We ran LDA on tetragonal MgLi (space group P4/mmm, #123) and found that its average DOS within approximately ±0.2 eV of the Fermi level is 0.403 states/eV per atom and its average Fermi velocity is 9.094 10⁵ m/s. We ran r2SCAN on trigonal MoZrN₂ (space group P3̄m1, #164) (at 7.5 GPa) and found that its average DOS within approximately ±0.2 eV of the Fermi level is 0.297 states/eV per atom.